Calculated properties

At the DFT-HSE06 level, the (112) tetragonal Ag$_3$O$_4$P surface (No. 121) (outermost layer 3 O, subsurface Ag$_3$P, from the bulk band edges) shows an ionisation energy of 6.93 eV.

At the DFT-HSE06 level, the (101) surface of MnAl2Te4 (I-42m) (ending in Te over Al, from the bulk band edges) shows an ionisation energy of 6.08 eV.

At the r2SCAN+rVV10 level, a monoclinic YKGeS₄(101̄) slab (P2₁) (top layer Y, then S, from the bulk band edges) shows an ionisation energy of 5.60 eV.

At the r2SCAN+rVV10 level, the (20-1) surface of Ge2SeS3 (Cm) (ending in S over Se, from the bulk band edges) shows an ionisation energy of 6.40 eV.

According to DFT-HSE06, the (010) monoclinic CrFeO$_6$Y$_2$ surface (No. 14) (outermost layer 2 O, subsurface Y, from the bulk band edges) has an ionisation energy of 6.42 eV.

At the DFT-HSE06 level, the (013) orthorhombic Ag$_2$F$_7$InMg surface (No. 74) (outermost layer 3 F, subsurface Ag$_3$In, from the bulk band edges) shows an ionisation energy of 7.45 eV.

According to DFT-HSE06, the (101) tetragonal AgCuIn$_2$Se$_4$ surface (No. 82) (outermost layer Ag, subsurface Se, from the bulk band edges) has an ionisation energy of 5.67 eV.

At the DFT-HSE06 level, the (100) orthorhombic CaFe$_2$LaO$_6$ surface (No. 31) (outermost layer CaLaO$_2$, subsurface 2 O, from the bulk band edges) shows an ionisation energy of 4.24 eV.

At the DFT-r2SCAN level, the (110) double perovskite Ba$_2$BiO$_6$Y surface (No. 225) (outermost layer a half layer of O, subsurface a half layer of O and Ba$_2$YBiO$_2$, from the bulk band edges) shows an ionisation energy of 6.31 eV.

At the DFT-HSE06 level, the (001) tetragonal Bi$_2$BrO$_4$Tm surface (No. 123) (outermost layer a half layer of Br, subsurface Bi, from the bulk band edges) (remark: 4f levels left out) shows an ionisation energy of 7.34 eV.

According to DFT-HSE06, an orthorhombic TiKCs₂F₆(101) slab (Immm) (top layer half a plane of K, then Cs, from the bulk band edges) (remark: The ionisation energy lies outside the usual range, so it may be wrong) has an ionisation energy of 2.35 eV.

According to DFT-r2SCAN, the (0001) rhombohedral Ba$_2$C$_6$CaN$_6$O$_6$ surface (No. 148) (outermost layer Ba, subsurface C$_3$O$_3$N$_3$, from the bulk band edges) has an ionisation energy of 6.06 eV.

According to DFT-HSE06, the (11-20) surface of Zn2GeO4 (R-3) (ending in O over 2 O, from the bulk band edges) has an ionisation energy of 9.07 eV.

At the DFT-r2SCAN level, the (100) surface of Ag2Te4O11 (P-1) (ending in O (out of AgTeO4) over half a plane of Ag2Te2, O, O, AgTeO3 (out of AgTeO4) and 3 O, from the bulk band edges) shows an ionisation energy of 6.14 eV.

At the r2SCAN+rVV10 level, the (110) surface of Tl3BiCl6 (P42/m) (ending in half a plane of Tl over Cl, from the bulk band edges) shows an ionisation energy of 6.24 eV.

At the DFT-HSE06 level, the (11$\bar{1}$) monoclinic O$_5$PSb surface (No. 15) (outermost layer a half layer of Sb, subsurface O, from the bulk band edges) shows an ionisation energy of 8.59 eV.

According to DFT-HSE06, the (100) half-Heusler NiSbSc surface (No. 216) (outermost layer ScSb, subsurface Ni, from the bulk band edges) has an ionisation energy of 3.71 eV.

In experiments on TeZn (F-43m), the ionisation energy is 5.79 eV. According to r2SCAN+rVV10, the (100) cubic TeZn surface (No. 216) (outermost layer a half layer of Zn, subsurface Te, from the bulk band edges) has an ionisation energy of 5.15 eV.

According to DFT-HSE06, the (10$\bar{1}$1) β-B$_4$LaO$_{12}$Sc$_3$ surface (No. 155) (outermost layer O, subsurface O and B, from the bulk band edges) has an ionisation energy of 7.62 eV.

At the DFT-HSE06 level, the (001) monoclinic CsLaO$_{12}$P$_4$ surface (No. 4) (outermost layer O (out of PO), subsurface P (out of PO) and O, from the bulk band edges) shows an ionisation energy of 9.40 eV.

At the DFT-HSE06 level, the (100) pseudocubic P$_4$Si$_3$ surface (No. 215) (outermost layer 2 P, subsurface 2 Si, from the bulk band edges) shows an ionisation energy of 6.01 eV.

According to DFT-HSE06, the (20$\bar{1}$) monoclinic BiO$_2$ surface (No. 15) (outermost layer a half layer of Bi, subsurface 2 O, from the bulk band edges) has an ionisation energy of 6.57 eV.

According to DFT-r2SCAN, the (001) monoclinic Cu$_2$HgS$_2$Se$_2$Si surface (No. 5) (outermost layer a half layer of Hg, subsurface Se, from the bulk band edges) has an ionisation energy of 4.90 eV.

At the DFT-HSE06 level, the (112) tetragonal BiGaPt$_2$Ti$_2$ surface (No. 122) (outermost layer Ti, subsurface Ti and Pt, from the bulk band edges) shows an ionisation energy of 4.18 eV.

According to DFT-r2SCAN, the (011) orthorhombic BaO$_3$ surface (No. 41) (outermost layer a half layer of Ba, subsurface a half layer of O and O, from the bulk band edges) has an ionisation energy of 3.59 eV.

At the DFT-r2SCAN level, the (110) monoclinic AgCaGe$_2$O$_6$ surface (No. 15) (outermost layer O, subsurface Ca, from the bulk band edges) shows an ionisation energy of 6.21 eV.

At the DFT-HSE06 level, the (001) tetragonal GeIn$_2$Se surface (No. 122) (outermost layer a half layer of In, subsurface GeSe, from the bulk band edges) shows an ionisation energy of 4.84 eV.

At the r2SCAN+rVV10 level, the (001) tetragonal ordered Hg$_{0.25}$Cd$_{0.75}$Te surface (No. 121) (outermost layer a half layer of Cd, subsurface 2 Te, from the bulk band edges) shows an ionisation energy of 5.18 eV.

According to r2SCAN+rVV10, the (101) surface of Cu2InAlTe4 (I-4) (ending in Cu over Te and Cu, from the bulk band edges) has an ionisation energy of 4.88 eV.

According to DFT-HSE06, the (110) half-Heusler RhSbTh surface (outermost layer RhSbTh, subsurface RhSbTh, from the bulk band edges) has an ionisation energy of 3.90 eV.

According to DFT-HSE06, the (110) monoclinic AgF$_5$Si surface (No. 15) (outermost layer Ag, subsurface F, from the bulk band edges) has an ionisation energy of 8.71 eV.

At the DFT-HSE06 level, the (10$\bar{1}$) double perovskite CaO$_6$Sr$_2$Te surface (outermost layer O, subsurface O and O, from the bulk band edges) shows an ionisation energy of 7.32 eV.